Computed values

VWPd4 (space group P4/mmm), (110) surface, 7.7 Å film | r²SCAN+SOC | WF: 4.58 eV
AuIn2SnBi (space group No. 156), (11-20) surface plane, film thickness 9.0 Å | DFT-LDA | WF: 4.24 eV
Ca8Mg2In (space group No. 44), (010) surface plane, film thickness 8.8 Å | HSE03 | WF: 2.88 eV
Ca2BiS (space group R-3m), (11-20) surface, 6.0 Å film | HSE06 hybrid DFT | WF: 2.26 eV
rutile IrO2, (100) surface plane, film thickness 6.7 Å | GGA-PBEsol | WF: 6.30 eV
ordered Hf0.5Ti0.5Ni, (11-20)-oriented film, ~8 Å thick, indexed on the ordered crystal's axes, outermost Ni replaced by Pt | GGA-PBEsol | WF: 4.23 eV
Ba2Cu3BiO6 (space group No. 123), (101) surface plane, film thickness 11.0 Å | HSE06 hybrid DFT | WF: 3.76 eV
TaAu, (101)-oriented film, film thickness ~12 Å, {111}-oriented with respect to the parent cubic axes, Zr in place of the outermost Ta | HSE06 hybrid DFT | WF: 4.15 eV
CuSn2As3 (space group No. 9), (010) surface plane, film thickness 18.7 Å | DFT-LDA | WF: 4.77 eV
V5Cu (space group No. 65), (010) surface plane, film thickness 6.0 Å | r²SCAN+rVV10 | WF: 4.95 eV
Mg5Rh4In (space group P4/mmm), (110) surface, 4.4 Å film | r2SCAN meta-GGA | WF: 3.93 eV
NbPd, (100)-oriented film, ~9 Å thick, indexed on the ordered crystal's axes, outermost Nb replaced by Hf | HSEsol | WF: 4.18 eV
Hf2NiGe2 (space group No. 12), (010) surface plane, film thickness 7.8 Å | HSE06 hybrid DFT | WF: 4.35 eV
PdAg3 (space group No. 59), (100) surface plane, film thickness 4.7 Å | r²SCAN+SOC | WF: 4.72 eV
Ti2Nb5Mo (space group No. 139), (100) surface plane, film thickness 6.8 Å | GGA-PBEsol | WF: 4.70 eV
LaNi2Ga (space group No. 194), (10-10) surface plane, film thickness 3.6 Å | r2SCAN meta-GGA | WF: 3.03 eV